InGaZnO$_4$ (space group No. 10), Mg on the Zn site (MgZn), Ga and Zn ordered in rows, charge 0, atom: O with 2 Ga at 1.87 to 2.16 Å, 1 Mg at 1.97 Å and 1 Zn at 1.98 Å, 2.0 Å from the defect by HSE06 ΔSCF on r2SCAN geometries (remark: such values missed their lab check) -> O 1s binding energy shift with respect to the corresponding site in the pristine bulk -0.11 eV, O 1s core-level shift with respect to the site-averaged pristine bulk value -0.05 eV
alpha-quartz SiO2 (space group P3221), vacancy of Si next to interstitial H, charge -1, atom: O with 1 Si at 1.56 Å, 1.4 Å from the defect by PBEsol ΔSCF on r2SCAN geometries (remark: such values missed their lab check) -> O 1s core-level shift relative to the perfect crystal -3.76 eV
m-phase HfO$_2$(001) on an amorphous SiO$_2$ layer, O atom (bonded to 2 Hf at 1.92 to 1.95 Å with an angle of 159°; 2.7 Å from the defect's centre; 0.7 Å into the monoclinic HfO2 from the interface) at an O vacancy with added 2 H (charge 0; 1.2 Å into the monoclinic HfO2 from the interface) in a stack by r2SCAN ΔSCF on HSE06 geometries (remark: atoms' shifts narrowly missed their lab check; one small model of the interface) -> O 1s core-level shift (CLS) referenced to the same atom in the defect-free cell 0.19 eV
amorphous ternary oxide containing indium and gallium in a mole ratio of 3 to 1, O atom (of a hydroxyl; neighbours In at 2.15 Å (which has 5 O), In at 2.19 Å (5 O); H at 0.982 Å; 0.98 Å from the defect) at interstitial H (charge -1; as a hydroxyl; nearest metals In at 2.7 Å, In at 2.7 Å, In at 2.7 Å, Ga at 2.8 Å and In at 3.2 Å) by LAK ΔSCF on r2SCAN geometries (remark: a learned potential made the glass; metals trap two of the electrons, and in HSE06 such forms are almost never as stable as charge +1; includes a lasting rearrangement of the glass; without the cell's charged background, about 0.2 eV higher per unit of positive charge) -> O 1s XPS binding energy shift vs. the mean over O atoms in the defect-free film 1.44 eV
amorphous SiO2 on β-Ga2O3(010), mean line of the regular O atoms inside the amorphous SiO2 in a stack by r2SCAN ΔSCF on HSE06 geometries (remark: one small model of the interface; includes this model's interface dipole) -> E$_B$(O 1s) − mean E$_B$(O 1s, β-Ga$_2$O$_3$ interior) 1.05 eV
monoclinic HfO$_2$ (space group No. 14), Ag interstitial (Ag$_\text{i}$), charge +1, atom: O with 3 Hf at 2.12 to 2.19 Å and 1 Ag at 2.13 Å, 2.1 Å from the defect by r2SCAN ΔSCF (remark: such values missed their lab check) -> O 1s binding energy shift with respect to the corresponding site in the pristine bulk 0.35 eV, O 1s core-level shift with respect to the site-averaged pristine bulk value 0.10 eV, O 1s initial-state CLS vs. the equivalent site in defect-free bulk 0.63 eV, final-state contribution to the O 1s core-level shift relative to the same site in the perfect crystal -0.28 eV
amorphous oxide with a metal composition of In:Ga:Zn = 1:1:4, O atom (neighbours Zn at 1.96 Å (which has 4 O), Zn at 1.97 Å (4 O), Zn at 2.01 Å (4 O), In at 2.22 Å (6 O)), defect-free, melt-quenched sample 1 by HSE06 ΔSCF on r2SCAN geometries (remark: not checked against measurements; a learned potential made the glass) -> O 1s XPS binding energy shift vs. the mean over O atoms in the defect-free film -0.31 eV
SiO$_2$/Si(110) interface, O atom (bonded to 1 H at 0.97 Å and 2 Si at 1.74 to 1.87 Å; bonded to the added H; 1.0 Å into the amorphous SiO2 from the interface) at interstitial H (charge +1; 1.2 Å into the amorphous SiO2 from the interface) in a stack by r2SCAN ΔSCF on HSE06 geometries (remark: atoms' shifts narrowly missed their lab check; one small model of the interface) -> core-level shift (CLS) of O 1s from its mean binding energy inside the pristine (defect-free) amorphous SiO$_2$ 2.34 eV
Si(110)/SiO$_2$/HfO$_2$ stack, O atom (bonded to 2 Si at 1.61 to 1.67 Å with an angle of 139°; 3.3 Å from the defect's centre; 0.7 Å into the amorphous SiO2 from the Si/SiO2 interface at the channel's upper face) at a Si dangling bond (backed by three Si, a centre of the Pb family) (charge 0; spin moment 1 μB; 0.8 Å into the Si from the Si/SiO2 interface at the channel's upper face) in a stack by r2SCAN ΔSCF on HSE06 geometries (remark: atoms' shifts narrowly missed their lab check; one small model of the interface; the mean of any spin-split line) -> O 1s XPS chemical shift from the mean line inside the amorphous SiO$_2$ on the top face of the channel in the defect-free stack -0.42 eV
clean NiAl(110) surface, O atom (bonded to H, and to 2 Al and Ni of the surface) of intact adsorbed OH, coverage = 1.08/nm2 by RPBE ΔSCF on r2SCAN+rVV10 geometries (remark: not checked against measurements) -> O 1s chemical shift from oxygen bonded to 2 H in the free H$_2$O molecule, vacuum-referenced by adding the adsorbate-free surface's work function -3.01 eV
am-Ga$_2$O$_3$, O atom (of a hydroxyl; neighbours Ga at 1.88 Å (which has 4 O), Ga at 1.99 Å (5 O); H at 0.983 Å; 0.98 Å from the defect) at interstitial H (charge +1; as a hydroxyl; nearest metals Ga at 2.4 Å, Ga at 2.5 Å, Ga at 2.7 Å, Ga at 3.1 Å and Ga at 3.3 Å) by r2SCAN ΔSCF (remark: a learned potential made the glass; includes a lasting rearrangement of the glass; without the cell's charged background, about 0.2 eV higher per unit of positive charge) -> O 1s XPS binding energy shift vs. the mean over O atoms in the defect-free film 1.25 eV
amorphous In2O3, O atom (neighbours In at 2.05 Å (which has 5 O), In at 2.09 Å (5 O), In at 2.17 Å (5 O); 2.78 Å from the defect) at an O vacancy (charge +2; the missing O was bonded to 4 In; nearest metals In at 2.1 Å, In at 2.2 Å, In at 2.9 Å, In at 3.0 Å and In at 3.9 Å) by r2SCAN ΔSCF (remark: not checked against measurements; a learned potential made the glass; without the cell's charged background, about 0.2 eV higher per unit of positive charge) -> O 1s XPS binding energy shift vs. the mean over O atoms in the defect-free film 0.52 eV